Calculated properties

1. hexagonal Zr3Pt2AuAl3 (#189): DFT (PBEsol) average volume per atom 17.7 Å3/atom
2. tetragonal SrWO4 (#141): MS0 average volume per atom 17.2 Å3/atom
3. rhombohedral PbSnPo2 (#166): r2SCAN meta-GGA average volume per atom 35.8 Å3/atom
4. orthorhombic CdHg2Se2Te (#36): r2SCAN meta-GGA average volume per atom 31.3 Å3/atom
5. monoclinic In6P4SbAs (#6): r2SCAN meta-GGA average volume per atom 27.6 Å3/atom
6. orthorhombic Ba2SrAu3Zn6Ga3 (#42): MACE-MPA-0 (machine-learned potential) average volume per atom 22.6 Å3/atom
7. trigonal ordered In0.5Al0.5P0.75As0.25 (#156): r2SCAN meta-GGA average volume per atom 23.7 Å3/atom
8. monoclinic ordered SrCuInSe1.5S1.5 (#8): DFT (PBEsol) average volume per atom 21.6 Å3/atom